Simulation summary

| Formula | Space group | Functional | ΔE_ads (molecularly adsorbed H2O, this calculation's functional) [eV] |
|---|---|---|---|
| Ga3RhO6(100) surface | P21/m, No. 11 | DFT-r2SCAN | -1.28 |